DFT results

triclinic K3Ag2AuAs2 in No. 1 by PET-OMat-S (machine-learned potential) -> average volume per atom 29.0 Å³ per atom
monoclinic Fe3Pd4 in No. 12 by PET-OMat-S (machine-learned potential) (remark: without LO-TO splitting) -> highest-frequency Γ mode without LO–TO splitting 224 cm-1
rhombohedral Mg2NiGa3 in No. 166 by SevenNet-l3i5 (machine-learned potential) -> single-crystal elastic constant C44 24.29 GPa, highest phonon frequency at q = 0 for the cell used in the calculation 280.1 cm-1, Poisson's ratio (Voigt–Reuss–Hill average) 0.371, speed of sound (longitudinal, polycrystalline) 4.583 km/s, speed of sound (shear waves, polycrystal) 2.076 km/s, Debye temperature (elastic) 274.8 K
tetragonal ZrCuGe in No. 129 by MACE-MPA-0 (machine-learned potential) -> average volume per atom 16.6 Å³ per atom